First-principles data

- rutile TiO2 with 1 Er for Ti and 1 F for O in 16 formula units, lowest arrangement found, stress-free, space group Cm: r2SCAN+rVV10 (remark: not checked against measurements; the rutile cell can't hold a distortion that may lower it) effective coordination number of Er 5.9, largest displacement of Er from its ideal site 0.21 Å, largest displacement of O from its ideal site 0.30 Å, largest displacement of F from its ideal site 0.12 Å